Simulation summary

1. the aqueous cleavage of the Si-N bond of Si(NH2)F2-N(SiH3)2 (a cluster model of silicon nitride) by HO2⁻ (keeping its O-O bond), 3 further explicit waters, etchant at 1 mol/L, associative path: r²SCAN-D4/SMD//B3LYP-D4 (remark: this method missed its lab check; the change with temperature is unreliable; probably overstates the barrier, as another protonated group would leave first; ωB97M-V's Si-N barriers are far below those from measured etch rates) log10 of the Eyring rate per bond in s⁻¹ (80 °C, 1 mol/L of etchant) 5.8
2. aqueous-phase reaction of Si(OH)2F-OH with F⁻ that breaks the Si–O bond, associative attack at 1 molar etchant, with 3 more water molecules included explicitly: PBE0-D3(BJ)/SMD//B3LYP-D4 (remark: this method missed its lab check; the change with temperature is unreliable) log10 of the Eyring rate per bond in s⁻¹ (80 °C, 1 mol/L of etchant) 0.3
3. aq. H2O2 oxidation of In(OH)2(H2O)-AsH2 (In-As bond, InAs cluster model), stepwise oxidation mechanism, 4 additional explicit waters, etchant concentration 1 mol/L: r²SCAN-D4/SMD//B3LYP-D4 (remark: this method missed its lab check; the change with temperature is unreliable; B3LYP-D4 and ωB97M-V disagree, so the saddle may be misplaced; the metal has fewer neighbors than in many solids, so may react far more easily than its film; the metal may hold too few waters; ωB97M-V's barriers on metals are below measured ones) log10 of the Eyring rate per bond in s⁻¹ (80 °C, 1 mol/L of etchant) 2.3
4. Sn(OH)3-NHSn(OH)3 + H3O⁺ acid hydrolysis reaction (aq, Sn–N cleavage, cluster model of oxidized Sn nitride surface), hydrolytic pathway, 1 M etchant, 3 added explicit waters: PBE0-D3(BJ)/SMD//B3LYP-D4 (remark: this method missed its lab check; the change with temperature is unreliable; rough, as its top isn't a saddle; the metal has fewer neighbors than in many solids, so may react far more easily than its film; the metal may hold too few waters; ωB97M-V's barriers on metals are below measured ones; forms with a further bridge, which can be much lower, were left out) log10 of the Eyring rate per bond in s⁻¹ (80 °C, 1 mol/L of etchant) 4.2, log10 of the Eyring rate per bond in s⁻¹ (160 °C, 1 mol/L of etchant) 5.6
5. aqueous cleavage of the Si-O bond of Si(OH)3-OPO(OH)2 (a cluster model of phosphosilicate glass) by HF2⁻ with NH4⁺, associative route in 1 M pre-associated etchant with 3 extra explicit solvent waters: PBE0-D3(BJ)/SMD//B3LYP-D4 (remark: this method missed its lab check; the change with temperature is unreliable) log10 of the Eyring rate per bond in s⁻¹ (80 °C, 1 mol/L of preassociated etchant) 7.0
6. Ti-O bond breaking by NH3(aq) in TiO2 modeled as a Ti(OH)3-OTi(OH)3 cluster, plus 3 explicit H2O, etchant conc. 1 M, route beginning with attachment of the incoming group to the metal: r²SCAN-D4/SMD//B3LYP-D4 (remark: this method missed its lab check; B3LYP-D4 and ωB97M-V disagree, so the saddle may be misplaced; the metal has fewer neighbors than in many solids, so may react far more easily than its film; the metal may hold too few waters; ωB97M-V's barriers on metals are below measured ones; forms with a further bridge, which can be much lower, were left out) log10 of the Eyring rate per bond in s⁻¹ (25 °C, 1 mol/L of etchant) 2.6
7. hydrolysis of the Si–O bond of Si(CH3)(OH)2-OSiH3 (a low-k organosilicate cluster model) in aqueous solution, model with 6 extra explicit waters, reacting associatively in pure water: LC-ωPBE-D3(BJ)/SMD//B3LYP-D4 (remark: this method missed its lab check; the change with temperature is unreliable) log10 of the Eyring rate per bond in s⁻¹ (80 °C, in pure water) -4.0, log10 of the Eyring rate per bond in s⁻¹ (160 °C, in pure water) -2.9
8. cleavage of the Si-N bond in Si(NH2)2(OH)-NH2 (Si3N4 cluster model) by aqueous HF in the presence of HCl, associative route in 1 M pre-associated etchant with 3 extra explicit solvent waters: r²SCAN-D4/SMD//B3LYP-D4 (remark: this method missed its lab check; the change with temperature is unreliable; ωB97M-V's Si-N barriers are far below those from measured etch rates) log10 of the Eyring rate per bond in s⁻¹ (80 °C, 1 mol/L of preassociated etchant) 7.8
9. aqueous-phase oxidative attack of H2SO5 on the Ge–Ge bond of a Ge(GeH3)2(OH)-GeH3 cluster representing germanium, one-step oxidation mechanism, with 3 additional explicit waters, etchant as a preformed complex at 1 M: ωB97M-V/C-PCM//B3LYP-D4 (remark: this method missed its lab check; the change with temperature is unreliable; B3LYP-D4 and ωB97M-V disagree, so the saddle may be misplaced; probably too high, as this functional overestimates saddles with a long O-O bond; ωB97M-V's barriers for Ge and SiGe are far above those from measured etch rates) log10 of the Eyring rate per bond in s⁻¹ (80 °C, 1 mol/L of preassociated etchant) -6.1, log10 of the Eyring rate per bond in s⁻¹ (130 °C, 1 mol/L of preassociated etchant) -4.9
10. aqueous cleavage of the Si-O bond of Si(C(CH3)3)(CH3)2-OSiH3 (a cluster model of a silylated oxide or low-k film) by water, extra explicit H2O: 3, medium: pure water, mechanism: direct with no adduct: ωB97M-V/C-PCM//B3LYP-D4 (remark: this method missed its lab check; the change with temperature is unreliable) log10 of the Eyring rate per bond in s⁻¹ (80 °C, in pure water) -14.1, log10 of the Eyring rate per bond in s⁻¹ (160 °C, in pure water) -10.7
11. Al-As bond breaking by H3PO4(aq) in AlAs modeled as an AlCl2(H2O)-AsH2 cluster, plus 3 explicit H2O, etchant conc. 1 M, route beginning with attachment of the incoming group to the metal: LC-ωPBE-D3(BJ)/SMD//B3LYP-D4 (remark: this method missed its lab check; the change with temperature is unreliable; the metal has fewer neighbors than in many solids, so may react far more easily than its film; the metal may hold too few waters; ωB97M-V's barriers on metals are below measured ones) log10 of the Eyring rate per bond in s⁻¹ (80 °C, 1 mol/L of etchant) 5.3, log10 of the Eyring rate per bond in s⁻¹ (160 °C, 1 mol/L of etchant) 6.6
12. rupture of the silicon–carbon bond of the low-k organosilicate model compound Si(OH)F2-CH3 by the NH2O⁻ anion in an aqueous medium, associative attack at 1 molar etchant, with 3 more water molecules included explicitly: LC-ωPBE-D3(BJ)/SMD//B3LYP-D4 (remark: this method missed its lab check; the change with temperature is unreliable) log10 of the Eyring rate per bond in s⁻¹ (80 °C, 1 mol/L of etchant) -5.6